First-principles data

Q: What does transition-state theory on optB88-vdW//r2SCAN+rVV10 give for the reaction O-[C3H9Si]* + MoO2Cl2 → O-MoO2Cl* + [C3H9Si]Cl at a full inhibitor layer of (dimethylamino)trimethylsilane (bound by SiMe3(NMe2) + H* → SiC3H9* + C2H7N; 3.1 per nm²) on hydroxylated monoclinic HfO2(-111), with 2.3 terminal OH and 2.3 bridging OH per nm² (1.31 nm² cell, gas at 10 Pa) (remark: not checked against measurements; an unconfirmed saddle; with estimated vibrations)?
A: The log10 of the net rate per site in s⁻¹ at 250 °C, ignoring competing reactions is -7.3, the log10 of the net rate per site in s⁻¹ at 400 °C, ignoring competing reactions is -6.1 and the log10 of the net rate per site in s⁻¹ at 550 °C, ignoring competing reactions is -5.2.

Q: What does transition-state theory on rev-vdW-DF2//r2SCAN+rVV10 give for the reaction SiH3(NSi2H6) → SiH2(NSi2H6)* + H* at a full inhibitor layer of butanethiol (bound by BuSH → C4H9S* + ½ H2; 6.1 per nm²) on bare Cu(111) (1.48 nm² cell, gas at 10 Pa) (remark: not checked against measurements; a surface atom is drawn up, over an unknown barrier; from a constrained structure, not a true saddle; the final products' energy is unknown; with estimated vibrations)?
A: The log10 of the net rate per site in s⁻¹ at 150 °C, ignoring competing reactions is -33.9, the log10 of the net rate per site in s⁻¹ at 250 °C, ignoring competing reactions is -27.8 and the log10 of the net rate per site in s⁻¹ at 350 °C, ignoring competing reactions is -23.7.

Task: estimate the transition-state theory on rev-vdW-DF2//r2SCAN+rVV10 result for the reaction Mo(CO)6 → Mo(CO)5* + CO* at a full inhibitor layer of methanethiol (bound by MeSH → CH3S* + ½ H2; 6.2 per nm²) on clean TiN(100) surface (1.78 nm² slab cell, gas phase at 10 Pa) (remark: not checked against measurements; from a constrained structure, not a true saddle; the final products' energy is unknown; with estimated vibrations).
Answer: log10 of the net rate per site in s⁻¹ at 150 °C, ignoring competing reactions -40.8, log10 of the net rate per site in s⁻¹ at 250 °C, ignoring competing reactions -33.4 and log10 of the net rate per site in s⁻¹ at 350 °C, ignoring competing reactions -28.3

Q: What does transition-state theory on optB88-vdW//r2SCAN+rVV10 give for the reaction MoO2(acac)2 → MoO(acac)2* + O* (MoO2(acac)2 = bis(acetylacetonato)dioxomolybdenum) at a full inhibitor layer of acetylacetone (enol) (bound by Hacac → C5H7O2* + ½ H2; 2.7 per nm²) on bare W(110) (1.48 nm² cell, gas at 10 Pa) (remark: not checked against measurements; from a constrained structure, not a true saddle; other bonds change too; the inhibitors move aside, over an unknown barrier; the product can fall back, so it assumes a further step that takes 1 s; the top may be a constrained point on the way into the layer; with estimated vibrations)?
A: The log10 of the net rate per site in s⁻¹ at 150 °C, ignoring competing reactions is -3.2, the log10 of the net rate per site in s⁻¹ at 250 °C, ignoring competing reactions is -6.0 and the log10 of the net rate per site in s⁻¹ at 350 °C, ignoring competing reactions is -8.2.

Task: estimate the transition-state theory on optB88-vdW//r2SCAN+rVV10 result for the reaction Ru(acac)3 → C15H20O6Ru* + H* (by C-H scission; Ru(acac)3 = tris(acetylacetonato)ruthenium) on bare Ru(0001) slab (1.57 nm² slab cell, gas phase at 10 Pa) (remark: r2SCAN+rVV10 missed its lab check on sticking probabilities; assumes that the H is carried off; crowded by its periodic images; the adsorbed molecule has a nearly broken bond).
Answer: log10 of the net rate per site in s⁻¹ at 150 °C, ignoring competing reactions -0.5, log10 of the net rate per site in s⁻¹ at 250 °C, ignoring competing reactions 2.0, log10 of the net rate per site in s⁻¹ at 350 °C, ignoring competing reactions 3.5 and log10 of the net rate per site in s⁻¹ at 450 °C, ignoring competing reactions 3.9

Task: estimate the transition-state theory on r2SCAN+rVV10 result for the reaction O-H* + MoO2Cl2 → O-MoO2Cl* + HCl at a full inhibitor layer of phenol (bound by phenol + OH* → C6H5O* + H2O; 4.1 per nm²), less one molecule per cell, on amorphous SiO2 surface with an OH density of 4.1 nm⁻² (1.45 nm² slab cell, gas phase at 10 Pa) (remark: not checked against measurements; one patch of a glass that a learned potential made; the slab has a lower form; with estimated vibrations).
Answer: log10 of the net rate per site in s⁻¹ at 250 °C, ignoring competing reactions -9.8, log10 of the net rate per site in s⁻¹ at 400 °C, ignoring competing reactions -7.9 and log10 of the net rate per site in s⁻¹ at 550 °C, ignoring competing reactions -6.5